Simulation summary

formula	space group	functional	result
Co$_3$AuAl$_4$	P4/mmm, tetragonal	r2SCAN	average QTAIM atomic volume of Co 17.8 Å³; average QTAIM atomic volume of Au 25.2 Å³; average QTAIM atomic volume of Al 5.7 Å³
Sc8OS3	R-3m	r2SCAN	shortest Sc–O distance 2.30 Å; shortest Sc–S distance 2.49 Å
CsNaUCl$_6$	P-31c, trigonal	r²SCAN+U	shortest U–Cl distance 2.64 Å; shortest Na–Cl distance 2.81 Å; shortest Cs–Cl distance 3.50 Å
Nb$_5$P$_3$	Pnma, orthorhombic	r2SCAN	shortest Nb–P distance 2.44 Å
Ca$_3$Pd$_3$Tl$_2$Pb	Amm2, orthorhombic	r2SCAN	principal EFG component V$_{zz}$ at the Tl site 4.16 ×10²¹ V/m²; Tl-site field-gradient asymmetry parameter 0.71; principal EFG component V$_{zz}$ at the Pb site -16.6 ×10²¹ V/m²; Pb-site field-gradient asymmetry parameter 0.50
BaCa2ZnSe4	Cmcm	r²SCAN+rVV10	elastic stiffness constant C$_{11}$ 96.9 GPa; elastic stiffness constant C$_{12}$ 35.9 GPa; elastic stiffness constant C$_{13}$ 23.2 GPa; elastic stiffness constant C$_{22}$ 80.3 GPa; elastic stiffness constant C$_{23}$ 30.6 GPa; elastic stiffness constant C$_{33}$ 80.6 GPa
Mn$_3$Ir	P2$_1$/m, monoclinic	r2SCAN	average QTAIM atomic volume of Mn 11.6 Å³; average QTAIM atomic volume of Ir 21.2 Å³
Y$_4$Ni$_3$Sn	Pmm2, orthorhombic	r2SCAN	volume per atom 22.1 Å³/atom
Sr$_2$Pt$_6$SiP	R-3m, rhombohedral	r2SCAN	B$_0$ 138 GPa
BaAg3Te3	P63/m	r²SCAN+rVV10	unscreened free-carrier plasma energy ħω_p 1.88 eV; minimum unscreened plasma energy over polarizations 1.55 eV; lowest plasmon energy 1.59 eV; width of the transparency window above the plasmon 0.00 eV; percentage of solar radiation absorbed by an opaque slab 73 %; fraction of daylight transmitted by a 10-nm-thick film 80 %
AgCoF3	P-1	HSE06	calculated E$_{gap}$ 2.79 eV
Ba$_2$SrBi$_6$Ta$_6$O$_{27}$	Immm, orthorhombic	r2SCAN	E(VB) − E(VB−1) 0.01 eV
LaOTeS$_2$	P4/nmm, tetragonal	r2SCAN	shortest La–O distance 2.38 Å; shortest Te–S distance 2.38 Å
BaIn3Ge2	C2/m	r2SCAN	principal EFG component V$_{zz}$ at the Ba site 3.55 ×10²¹ V/m²; Ba-site field-gradient asymmetry parameter 0.86; Ba NQCC (absolute value) 20.3 MHz; Ba NQR frequency ν$_{NQR}$ (highest line) 11.3 MHz
AgVF$_5$	C2/c, monoclinic	r²SCAN+U	AFM–PM transition temperature T$_N$ 3.5 K; magnetic transition temperature from mean-field theory (MFT) 15 K; Curie–Weiss temperature -12 K
GeSbTe$_3$	R-3, rhombohedral	GW (G0W0 from r²SCAN)	calculated min. direct gap 0.58 eV; quasi-particle pole strength at the valence band top 0.75; quasiparticle residue at the bottom of the conduction band 0.76; calculated E$_g$ (with SOC) 0.41 eV; calculated spin-orbit-corrected direct band-gap energy 0.41 eV
C10H10Cl6N2Pt	Ibam	r²SCAN+rVV10	n(N 2p) per atom summed over filled states 3.3; centre of gravity of the occupied N 2p states with respect to the top of the valence band -7.06 eV; n(H 1s) per atom summed over filled states 0.6; centre of gravity of the occupied H 1s states with respect to the top of the valence band -6.45 eV; n(Pt 5d) per atom summed over filled states 8.0; centre of gravity of the occupied Pt 5d states with respect to the top of the valence band -3.28 eV
Ba6InSn2	Immm	r2SCAN	N_5d(E$_F$) of Ba in states/(eV·Ba atom) 0.35; N_5s(E$_F$) of In in states/(eV·In atom) 0.015; N_5p(E$_F$) of In in states/(eV·In atom) 1.36; N_5s(E$_F$) of Sn in states/(eV·Sn atom) 0.010; N_5p(E$_F$) of Sn in states/(eV·Sn atom) 0.47
Nb2Zn	P42/mnm	r2SCAN	n(Nb 4d) per atom summed over filled states 4.5; occupied Nb 4d band centre relative to E$_F$ -1.80 eV; n(Zn 3d) per atom summed over filled states 9.9; occupied Zn 3d band centre relative to E$_F$ -7.16 eV
Ba$_4$Ta$_2$O$_9$	C2/c, monoclinic	r2SCAN	average net Bader charge per Ba atom 1.58 e; average net Bader charge per Ta atom 2.93 e; average net Bader charge per O atom -1.35 e
MgMnAsO6	P-31c	r²SCAN+U	magnetic moment 0.22 μB per atom
HP-divanadyl pyrophosphate	-	r²SCAN+U	principal EFG component V$_{zz}$ at the V site 1.61 ×10²¹ V/m²; V-site field-gradient asymmetry parameter 0.62; V NQCC (absolute value) 2.02 MHz; V NQR frequency ν$_{NQR}$ (highest line) 0.416 MHz; principal EFG component V$_{zz}$ at the P site 5.59 ×10²¹ V/m²; P-site field-gradient asymmetry parameter 0.44
CaCu$_2$Sn$_2$	C2/m, monoclinic	r2SCAN	elastic stiffness constant C$_{46}$ 1.4 GPa
K$_2$SiO$_2$(OH)$_2$·5H$_2$O	P2$_1$, monoclinic	r²SCAN+rVV10	valence-band density-of-states effective mass 11 m0; VB effective density of states at 300 K 8.8e+20 cm^-3; E(VB) − E(VB−1) 0.00 eV